Computed values

PBEsol+U gives orthorhombic CrLaO3 ((110)-layered antiferromagnetic order) a net magnetization of 0.00 μB per atom.
DFT-r2SCAN gives the lutetium nickel vanadium oxide Lu2NiVO6 (P21/c) a highest spin magnetic moment among all atomic sites of 1.630 μB.
DFT-r2SCAN predicts that Br5Ge2K (I4/mcm) has a ΔH_f of -1.05 eV per atom.
DFT-PBE gives the strontium ruthenium niobium oxide Sr2RuNbO6 (C2/m) (uniaxial ε_[010] = +2%, ε_⊥ = 0) a calculated VBM–CBM gap of 0.00 eV.
DFT-PBE gives a sheet of ReSeTe (remark: without LO-TO splitting) a highest phonon wavenumber at q = 0 (without LO–TO splitting) of 255 1/cm.
DFT-PBEsol predicts that the lithium cadmium zinc phosphide Li2CdZnP2 (R3m) (+1% equibiaxial strain in (0001)) has a volume per atom of 17.1 A^3/atom.
DFT-PBEsol gives WSiGe (P3212) an incompressibility of 211 GPa.
DFT-PBEsol gives the zirconium tantalum carbide ZrTaC2 (R-3m) a crystallographic density D_x of 10.43 g/cm³, a ⟨d_NN⟩ of 2.259 Å, a cell parameter a of 3.216 Å, a c-axis lattice parameter of 31.59 Å and a Zr-site bond length averaged over the 6 nearest neighbours of 2.315 Å.